Simulation summary

With transition-state theory on ωB97M-V//r2SCAN+rVV10, we obtain for the reaction O-H* + O-SiF3* → (O)2SiF2* + HF (later ligand exchange; following O-H* + SiF4 → O-SiF3* + HF; the grafted Si is bonded to one O of the surface) on OH-terminated amorphous SiO<sub>2</sub> (4.1 OH/nm²) (surface supercell of 1.45 nm²) (remark: r2SCAN+rVV10 missed its lab check on barriers; a higher saddle may lie on the way; one patch of a glass that a learned potential made) a lg(k/s⁻¹) at 100 °C of -1.8, a lg(k/s⁻¹) at 200 °C of 0.9, a lg(k/s⁻¹) at 300 °C of 2.6 and a lg(k/s⁻¹) at 400 °C of 3.8.